First-principles data

formula  symmetry  system  functional  remark  result
F<sub>6</sub>SiSr  R-3m  -  r2SCAN meta-GGA  -  volume 11.6 Å³/atom
SrCaMgAs2  Cmc21  -  HSE06 + spin-orbit coupling  -  undoped carriers of each sign (900 K) 3.5e+15 per cm³
SrBiVO5  P-1  holes  r²SCAN + spin-orbit coupling  -  Seebeck coefficient at 900 K (doping 1e+18 per cm³) 752 μV/K; Seebeck coefficient at 900 K (doping 1e+19 per cm³) 554 μV/K; Seebeck coefficient at 900 K (doping 1e+20 per cm³) 355 μV/K; Seebeck coefficient at 900 K (doping 1e+21 per cm³) 156 μV/K
HfN<sub>3</sub>P  C2/c  -  r2SCAN meta-GGA  -  electronic permittivity 6.23; ionic permittivity 13.0; refractive index 2.50; birefringence 0.148; reflectance below the gap 0.183; electronic polarisability 8.20 Å³ per formula unit
SrPtSi3  I4mm  -  r2SCAN meta-GGA  -  resistivity at 300 K (a) 21 μΩ cm; resistivity at 300 K (c) 30 μΩ cm
In2GaAs3  I-4m2  -  HSE06 hybrid DFT  -  electronic permittivity 11.6; refractive index 3.41; birefringence 0.015; reflectance below the gap 0.298; electronic polarisability 29.2 Å³ per formula unit
C<sub>4</sub>H<sub>7</sub>InO<sub>5</sub>  Cmcm  positive charge carriers (holes)  HSE06 + spin-orbit coupling  -  Seebeck coefficient at 600 K (doping 1e+18 per cm³) 709 μV/K; Seebeck coefficient at 600 K (doping 1e+19 per cm³) 511 μV/K; Seebeck coefficient at 600 K (doping 1e+20 per cm³) 314 μV/K; Seebeck coefficient at 600 K (doping 1e+21 per cm³) 128 μV/K
B<sub>6</sub>Dy<sub>4</sub>O<sub>15</sub>  C2/c  absolute temperature 300 K  r2SCAN meta-GGA  -  cubic forces at classical thermal displacements percent of harmonic 11; four phonon percent of heat carrying phonons scattering 5; tunnelling percent of conductivity 14
Sc2S3  P-3m1  -  r²SCAN+rVV10  -  highest phonon frequency 412 cm-1; highest longitudinal phonon frequency at gamma 412 cm-1; mean phonon frequency 231 cm-1; Debye temperature of the mean phonon frequency 443 K; widest phonon gap 0 cm-1; zero point energy 42.9 meV/atom
CuBeGaSe<sub>3</sub> (copper beryllium gallium selenide)  Cm  -  r2SCAN meta-GGA  -  elastic constant (C11) 139 GPa; elastic constant (C12) 36.2 GPa; elastic constant (C13) 44.7 GPa; elastic constant (C22) 125 GPa; elastic constant (C23) 50.9 GPa; elastic constant (C33) 126 GPa
AlBaN<sub>7</sub>O<sub>2</sub>Si<sub>5</sub>  P1  -  r2SCAN meta-GGA  -  largest Pockels coefficient 3.49 pm/V; largest n3r 25.1 pm/V; largest n3r over the permittivity along the field 2.00 pm/V
NbVO<sub>4</sub> (niobium vanadium oxide)  P2<sub>1</sub>/c  -  r²SCAN+U  -  nearest neighbours (Nb–O) 1.89 Å; nearest neighbours (V–O) 1.97 Å
Sr<sub>2</sub>PbZrO<sub>6</sub> (strontium lead zirconium oxide)  P2<sub>1</sub>/c  -  r2SCAN meta-GGA  -  rms displacement at 298 K (Sr, a) 0.086 Å; rms displacement at 298 K (Sr, b) 0.087 Å; rms displacement at 298 K (Sr, c) 0.087 Å; rms displacement at 298 K (Pb, a) 0.058 Å; rms displacement at 298 K (Pb, b) 0.057 Å; rms displacement at 298 K (Pb, c) 0.057 Å
Cs<sub>2</sub>SnAs<sub>2</sub> (cesium tin arsenide)  Ibam  n-type carriers  r²SCAN + spin-orbit coupling  -  Seebeck coefficient at 900 K (doping 1e+18 per cm³) -756 μV/K; Seebeck coefficient at 900 K (doping 1e+19 per cm³) -566 μV/K; Seebeck coefficient at 900 K (doping 1e+20 per cm³) -367 μV/K; Seebeck coefficient at 900 K (doping 1e+21 per cm³) -166 μV/K
O<sub>14</sub>P<sub>4</sub>Sn<sub>3</sub>  P2<sub>1</sub>/c  absolute temperature 300 K  r2SCAN meta-GGA  -  lattice thermal conductivity 1.5 W/(m K); isotopically pure lattice thermal conductivity 1.5 W/(m K); lattice thermal conductivity in 100 nm grains 1.1 W/(m K); lattice thermal diffusivity 0.78 mm²/s; isochoric heat capacity 1.88 MJ/(m³ K); heat capacity weighted anharmonic linewidth percent of frequency 2.6
Ba<sub>4</sub>Sb<sub>2</sub>Se<sub>11</sub>Si  Cmc2<sub>1</sub>  -  r²SCAN+rVV10  has imaginary modes; without LO-TO splitting  top optical phonon 443 cm-1